PBEsol predicts that PtIrW₂ [Pmmm, no. 47] has an energy relative to the Pmm2 phase of 41.21 meV per atom, a Poisson's ratio from the Hill-averaged bulk and shear moduli of 0.263, a speed of sound (longitudinal, polycrystalline) of 5.333 km/s, a transverse elastic wave velocity in the polycrystal of 3.023 km/s and an elastic Debye temperature θD of 406.8 K.